Calculated properties

r2SCAN predicts that Mn5CdSb3 [P4/nmm] has a modulus of rigidity of 29 GPa and a Young's modulus of 76 GPa. r2SCAN gives Ti2NbSi6 [P6_222] a modulus of rigidity of 142 GPa and a Young's modulus of 330 GPa. r2SCAN+rVV10 gives GdIn15Ge8Te48 [P1] a modulus of rigidity of 13 GPa and a Young's modulus of 32 GPa. r2SCAN predicts that TiNbN2 [C2/m] has a modulus of rigidity of 171 GPa and a Young's modulus of 433 GPa. r2SCAN predicts that YNi4As2 [P4_2/mnm] has a modulus of rigidity of 70 GPa and a Young's modulus of 182 GPa. r2SCAN predicts that FeCo2B [Pnma] has a modulus of rigidity of 112 GPa and a Young's modulus of 290 GPa. r2SCAN gives MnFe3NiAl3 [R-3m] a modulus of rigidity of 84 GPa and a Young's modulus of 206 GPa. r2SCAN gives TaAl3 [Pm-3m] a modulus of rigidity of 72 GPa and a Young's modulus of 183 GPa. r2SCAN gives CsRbCa2HfNb2O10 [P2_1/c] a modulus of rigidity of 42 GPa and a Young's modulus of 104 GPa. r2SCAN predicts that Sr2GaAl [R3m] has a modulus of rigidity of 16 GPa and a Young's modulus of 40 GPa. PBEsol predicts that CsNbTeO6 [Imma] has a modulus of rigidity of 86 GPa and a Young's modulus of 207 GPa. PBEsol gives Mg2Ta2Mo3N8 [Cmc2_1] a modulus of rigidity of 195 GPa and a Young's modulus of 471 GPa.